DFT results

GFN1-xTB (tight binding) run on cubic BAs [F-43m] finished: hole conductivity effective mass (directional harmonic mean) = 0.200 mₑ
revPBE+D3 run on KO [P63/mmc] (remark: doubtful: it relaxed to a cell whose proportions differ from the given one's by over 8%) finished: hole conductivity effective mass (directional harmonic mean) = 2.453 mₑ
DFT (LDA) run on ScGa2AlN4 [P-42m] finished: hole conductivity effective mass (directional harmonic mean) = 1.587 mₑ
DFT-PBE run on calcite (CaCO3), pressure: 5 GPa finished: hole conductivity effective mass (directional harmonic mean) = 2.441 mₑ
DFT (LDA) run on La2O2Se [P-3m1], +1.5% uniaxial strain parallel to [0001] finished: hole conductivity effective mass (directional harmonic mean) = 0.815 mₑ
DFT-PBE run on Li2ZrN2 [P-3m1], under biaxial strain of +1.6% in the (0001) plane finished: hole conductivity effective mass (directional harmonic mean) = 0.497 mₑ
DFT-PBEsol run on VCoSi [F-43m] finished: hole conductivity effective mass (directional harmonic mean) = 0.670 mₑ, VRH shear modulus G = 112.3 GPa, VRH Young's modulus = 285.9 GPa, C11 = 348.1 GPa, C12 = 139.8 GPa
PBEsol+D3(BJ) run on ZnTe, under biaxial strain of -0.5% in the (110) plane finished: hole conductivity effective mass (directional harmonic mean) = 0.195 mₑ, strain energy = 0.449 meV atom⁻¹, average in-plane normal stress (+ tensile, − compressive) = -0.523 GPa [measured: unstrained ZnTe (F-43m): hole mass = 0.6 m_e (300 K)]
DFT-PBEsol run on InGa2P3 [I-4m2] finished: hole conductivity effective mass (directional harmonic mean) = 0.180 mₑ
DFT-PBEsol run on LiNbO2 [P63/mmc], pressure: 4 GPa finished: hole conductivity effective mass (directional harmonic mean) = 0.625 mₑ
DFT-PBEsol run on akimotoite (MgSiO3) [R-3], pressure: 12 GPa (remark: doubtful) finished: hole conductivity effective mass (directional harmonic mean) = 2.253 mₑ
DFT-PBEsol run on Al6P5N [P31m] finished: hole conductivity effective mass (directional harmonic mean) = 0.428 mₑ, VRH shear modulus G = 49.33 GPa, VRH Young's modulus = 126.8 GPa, highest Gamma-point phonon wavenumber of the calculated cell = 602.9 cm^-1, ΔH_mix relative to AlN (P63mc) and AlP (P63mc) = 72.94 meV atom⁻¹, Poisson's ratio (Voigt–Reuss–Hill average) = 0.285